Crystal, Space group, Functional, Result
TiSiTe6, "C2/m, no. 12", r²SCAN+rVV10, electric field gradient Vzz at Ti -5.05 ×10²¹ V/m²; Ti quadrupolar asymmetry parameter ηQ 0.02; Ti quadrupolar coupling constant CQ (absolute value) 30.2 MHz; highest Ti NQR frequency 6.46 MHz; electric field gradient Vzz at Si -5.00 ×10²¹ V/m²; Si quadrupolar asymmetry parameter ηQ 0.07
Cs2TiO(P2O7), "P212121, no. 19", r2SCAN meta-GGA, electric field gradient Vzz at Ti 0.94 ×10²¹ V/m²; Ti quadrupolar asymmetry parameter ηQ 0.81; Ti quadrupolar coupling constant CQ (absolute value) 5.63 MHz; highest Ti NQR frequency 1.12 MHz
Hf2RuAl3, "R-3m, no. 166", r2SCAN meta-GGA, electric field gradient Vzz at Hf 1.68 ×10²¹ V/m²; Hf quadrupolar asymmetry parameter ηQ 0.00; Hf quadrupolar coupling constant CQ (absolute value) 137 MHz; highest Hf NQR frequency 29.4 MHz; electric field gradient Vzz at Ru 4.18 ×10²¹ V/m²; Ru quadrupolar asymmetry parameter ηQ 0.00
Tl3Y2ScTe6, C2/m, r²SCAN+rVV10, electric field gradient Vzz at Y -0.23 ×10²¹ V/m²; Y quadrupolar asymmetry parameter ηQ 0.80; electric field gradient Vzz at Sc -0.56 ×10²¹ V/m²; Sc quadrupolar asymmetry parameter ηQ 0.66; Sc quadrupolar coupling constant CQ (absolute value) 3.00 MHz; highest Sc NQR frequency 0.613 MHz
Cs2ZrI5Br, "I4mm, no. 107", r²SCAN+rVV10, electric field gradient Vzz at Cs 1.04 ×10²¹ V/m²; Cs quadrupolar asymmetry parameter ηQ 0.16; Cs quadrupolar coupling constant CQ (absolute value) 0.086 MHz; highest Cs NQR frequency 0.018 MHz; electric field gradient Vzz at Zr -2.41 ×10²¹ V/m²; Zr quadrupolar asymmetry parameter ηQ 0.00
Y3IrAl3Sn2, P-62m, r2SCAN meta-GGA, electric field gradient Vzz at Y 2.60 ×10²¹ V/m²; Y quadrupolar asymmetry parameter ηQ 0.46; electric field gradient Vzz at Al -2.98 ×10²¹ V/m²; Al quadrupolar asymmetry parameter ηQ 0.18; Al quadrupolar coupling constant CQ (absolute value) 10.6 MHz; highest Al NQR frequency 3.15 MHz
YPdCu, P-6m2, r2SCAN meta-GGA, electric field gradient Vzz at Cu 6.06 ×10²¹ V/m²; Cu quadrupolar asymmetry parameter ηQ 0.00; Cu quadrupolar coupling constant CQ (absolute value) 32.2 MHz; highest Cu NQR frequency 16.1 MHz
Mo6SbS8, "R-3, no. 148", r2SCAN meta-GGA, electric field gradient Vzz at Mo 2.67 ×10²¹ V/m²; Mo quadrupolar asymmetry parameter ηQ 0.74; Mo quadrupolar coupling constant CQ (absolute value) 1.42 MHz; highest Mo NQR frequency 0.392 MHz; electric field gradient Vzz at Sb -0.78 ×10²¹ V/m²; Sb quadrupolar asymmetry parameter ηQ 0.00